Within DFT-PBEsol, FeCd2Al3Ga3 (P-62m) is found to have a density of 6.206 g/cm³, a mean distance to the nearest neighbour of 2.561 Å, a lattice constant a of 7.303 Å, a lattice constant c of 3.307 Å and a mean distance from the Cd site to its 9 nearest neighbours of 2.866 Å.
tetragonal KZn4As3 (P4/mmm) was studied in DFT-r2SCAN, where its density equals 5.004 g/cm³, its mean distance to the nearest neighbour equals 2.645 Å, its lattice constant a equals 4.128 Å, its lattice constant c equals 10.23 Å and its mean distance from the Zn site to its 4 nearest neighbours equals 2.566 Å.
monoclinic Sc5Sn4 (C2/m) was studied in DFT-r2SCAN, where its density equals 5.620 g/cm³, its mean distance to the nearest neighbour equals 2.963 Å, its lattice constant a equals 11.04 Å, its lattice constant b equals 4.343 Å, its lattice constant c equals 9.720 Å and its β of the conventional cell equals 117.5 °.
trigonal BeHg5Te6 (P3m1) was studied in DFT-r2SCAN, where its density equals 7.353 g/cm³, its mean distance to the nearest neighbour equals 2.747 Å, its lattice constant a equals 4.531 Å, its lattice constant c equals 22.58 Å and its mean distance from the Hg site to its 4 nearest neighbours equals 2.825 Å.
trigonal CaGeF6 (P-31c) was studied in DFT-r2SCAN, where its density equals 3.441 g/cm³, its mean distance to the nearest neighbour equals 1.865 Å, its lattice constant a equals 5.116 Å, its lattice constant c equals 9.655 Å and its mean distance from the Ca site to its 6 nearest neighbours equals 2.271 Å.
monoclinic SbAl3N4 (Cm) was studied in DFT-r2SCAN, where its density equals 3.737 g/cm³, its mean distance to the nearest neighbour equals 1.839 Å, its lattice constant a equals 10.82 Å, its lattice constant b equals 3.142 Å, its lattice constant c equals 7.337 Å and its β of the conventional cell equals 112.8 °.
Within DFT-HSE06, AgCuMgSiS4 (I-4) is found to have a density of 3.609 g/cm³, a mean distance to the nearest neighbour of 2.253 Å, a lattice constant a of 5.471 Å, a lattice constant c of 10.82 Å and a mean distance from the Mg site to its 4 nearest neighbours of 2.483 Å.
LuSb2O4Cl (P4/mmm) was studied in DFT-PBEsol, where its density equals 7.196 g/cm³, its mean distance to the nearest neighbour equals 2.305 Å, its lattice constant a equals 3.735 Å, its lattice constant c equals 8.570 Å and its mean distance from the Lu site to its 8 nearest neighbours equals 2.311 Å.
Experimentally, unstrained Li3AsO4 (orthorhombic, Pnma) has a density of 3.07 g/cm³. cubic Li3AsO4 (P-43n) (-3% biaxial strain in the (001) plane) was studied in DFT-HSE06, where its density equals 3.373 g/cm³, its mean distance to the nearest neighbour equals 1.798 Å, its shortest distance from As to its first shell of neighbours equals 1.691 Å, its longest distance from As to its first shell of neighbours equals 1.691 Å and its strain normal to the (001) plane equals 1.983 %.
Within DFT-HSE06, orthorhombic RbNaBi2Ti4O12 (Amm2) is found to have a density of 5.606 g/cm³, a mean distance to the nearest neighbour of 1.954 Å, a lattice constant a of 7.581 Å, a lattice constant b of 7.559 Å, a lattice constant c of 9.407 Å and a mean distance from the Rb site to its 12 nearest neighbours of 2.964 Å.
C11H20As2O3 (P1) was studied in rVV10, where its density equals 1.638 g/cm³, its mean distance to the nearest neighbour equals 1.168 Å, its lattice constant a equals 5.900 Å, its lattice constant b equals 7.980 Å and its lattice constant c equals 7.986 Å.
trigonal NaHf2Cl6 (P-31m) was studied in DFT-r2SCAN, where its density equals 4.522 g/cm³, its mean distance to the nearest neighbour equals 2.566 Å, its lattice constant a equals 6.018 Å, its lattice constant c equals 6.938 Å and its mean distance from the Hf site to its 6 nearest neighbours equals 2.541 Å.
Within rev-vdW-DF2, WMnSe4 (C2/m) is found to have a density of 7.511 g/cm³, a mean distance to the nearest neighbour of 2.478 Å, a lattice constant a of 13.57 Å, a lattice constant b of 3.393 Å, a lattice constant c of 5.899 Å and a β of the conventional cell of 115.5 °.
monoclinic BiS2 (C2/m) was studied in HSE06+D3, where its density equals 6.268 g/cm³, its mean distance to the nearest neighbour equals 2.408 Å, its lattice constant a equals 15.76 Å, its lattice constant b equals 4.015 Å, its lattice constant c equals 11.51 Å and its β of the conventional cell equals 127.4 °.
Within DFT-PBEsol, rhombohedral CoLa2MnO6 is found to have a density of 7.172 g/cm³, a mean distance to the nearest neighbour of 2.015 Å, a lattice constant a of 5.466 Å, a lattice constant c of 13.09 Å and a mean distance from the Co site to its 6 nearest neighbours of 1.983 Å.
trigonal PbMn2F6 (P-31m) (spins alternating (0001) planes) was studied in DFT-r2SCAN, where its density equals 5.149 g/cm³ and its mean distance to the nearest neighbour equals 2.154 Å.
tetragonal GeTi4C4Sn (I-4) was studied in DFT-r2SCAN, where its density equals 4.638 g/cm³, its mean distance to the nearest neighbour equals 2.086 Å, its lattice constant a equals 7.818 Å, its lattice constant c equals 5.048 Å and its mean distance from the Ti site to its 3 nearest neighbours equals 2.042 Å.
Within DFT-r2SCAN, Si3Bi4 (P-43m) is found to have a density of 6.968 g/cm³, a mean distance to the nearest neighbour of 2.727 Å, a lattice constant a of 6.030 Å and a mean distance from the Bi site to its 3 nearest neighbours of 2.727 Å.
Cu7Pd2 (P-31m) was studied in DFT-r2SCAN, where its density equals 9.788 g/cm³, its mean distance to the nearest neighbour equals 2.536 Å, its lattice constant a equals 4.529 Å, its lattice constant c equals 6.280 Å and its mean distance from the Cu site to its 12 nearest neighbours equals 2.592 Å.
Within DFT-r2SCAN, PdNi2Si6 (I4/mmm) is found to have a density of 5.173 g/cm³, a mean distance to the nearest neighbour of 2.359 Å, a lattice constant a of 3.820 Å, a lattice constant c of 17.26 Å and a mean distance from the Pd site to its 8 nearest neighbours of 2.495 Å.
orthorhombic CuAgF2 (Pmma) was studied in DFT-r2SCAN, where its density equals 6.970 g/cm³, its mean distance to the nearest neighbour equals 2.352 Å, its lattice constant a equals 6.538 Å, its lattice constant b equals 2.996 Å, its lattice constant c equals 5.094 Å and its mean distance from the Cu site to its 6 nearest neighbours equals 2.368 Å.
Within DFT-PBEsol, Ti3MoIr2 (P-3m1) is found to have a density of 11.80 g/cm³, a mean distance to the nearest neighbour of 2.628 Å, a lattice constant a of 4.362 Å, a lattice constant c of 10.66 Å and a mean distance from the Ir site to its first shell of neighbours of 2.815 Å.
Within DFT-r2SCAN, rhombohedral AlGa4NSb4 (R3m) is found to have a density of 5.347 g/cm³, a mean distance to the nearest neighbour of 2.440 Å, a lattice constant a of 4.134 Å, a lattice constant c of 50.79 Å and a mean distance from the Sb site to its 4 nearest neighbours of 2.604 Å.
Within DFT-r2SCAN, tetragonal Ta3Ni2 (I4/mmm) is found to have a density of 14.56 g/cm³, a mean distance to the nearest neighbour of 2.640 Å, a lattice constant a of 3.153 Å, a lattice constant c of 15.14 Å and a mean distance from the Ni site to its 14 nearest neighbours of 2.792 Å.
rhombohedral InGa3N4 (R3m) was studied in DFT-r2SCAN, where its density equals 6.336 g/cm³, its mean distance to the nearest neighbour equals 1.963 Å, its lattice constant a equals 3.269 Å, its lattice constant c equals 32.28 Å and its mean distance from the Ga site to its 4 nearest neighbours equals 1.976 Å.
triclinic C17H22B10 (P-1) (at 0.5 GPa) was studied in rVV10, where its density equals 1.302 g/cm³, its mean distance to the nearest neighbour equals 1.171 Å, its shortest distance from B to its first shell of neighbours equals 1.180 Å and its longest distance from B to its first shell of neighbours equals 1.190 Å.
Within DFT-PBEsol, orthorhombic Cu2GaBSe4 (Ama2) is found to have a density of 5.669 g/cm³, a mean distance to the nearest neighbour of 2.188 Å, a lattice constant a of 7.636 Å, a lattice constant b of 7.651 Å, a lattice constant c of 10.50 Å and a mean distance from the Cu site to its 4 nearest neighbours of 2.386 Å.
triclinic Ba4Cu2Au (P1) (P1 order) was studied in DFT-r2SCAN, where its density equals 5.306 g/cm³, its mean distance to the nearest neighbour equals 2.928 Å, its lattice constant a equals 8.090 Å, its lattice constant b equals 8.365 Å and its lattice constant c equals 9.644 Å.
Lu2GaSi2 (Immm) was studied in DFT-r2SCAN, where its density equals 8.332 g/cm³, its mean distance to the nearest neighbour equals 2.636 Å, its lattice constant a equals 3.942 Å, its lattice constant b equals 5.797 Å, its lattice constant c equals 8.300 Å and its mean distance from the Ga site to its 4 nearest neighbours equals 2.611 Å.
monoclinic CsK2Cu3C6 (C2/m) was studied in DFT-HSE06, where its density equals 2.589 g/cm³, its mean distance to the nearest neighbour equals 1.871 Å, its lattice constant a equals 11.70 Å, its lattice constant b equals 6.451 Å, its lattice constant c equals 8.094 Å and its β of the conventional cell equals 95.51 °.
Within DFT-r2SCAN, cubic Ta6AgAu (Pm-3) is found to have a density of 16.26 g/cm³, a mean distance to the nearest neighbour of 2.679 Å, a lattice constant a of 5.217 Å and a mean distance from the Ta site to its 14 nearest neighbours of 3.032 Å.
In the lab, ZnTe (sphalerite type, F-43m) shows a density of 5.641 g/cm³ (298 K, X-ray diffraction). ZnTe (P63/mmc) was studied in DFT-r2SCAN, where its density equals 6.763 g/cm³, its mean distance to the nearest neighbour equals 2.872 Å, its lattice constant a equals 4.056 Å, its lattice constant c equals 6.653 Å and its mean distance from the Zn site to its 8 nearest neighbours equals 2.986 Å.